The lithium-scandium pair (Li_Al–Sc_Al) in aluminum nitride (AlN) (charge 0, spin 1, about Cs symmetry, nucleus: N with 4 Al at 1.88 to 1.90 Å, 2.92 Å from the atom with the most spin, mean of 2 alike) was studied in r²SCAN on HSE06 geometries, where its quadrupole coupling eQVzz/h of ¹⁴N equals 0.12 MHz and its net spin on the atom (in its Voronoi cell) equals 0.043 electrons.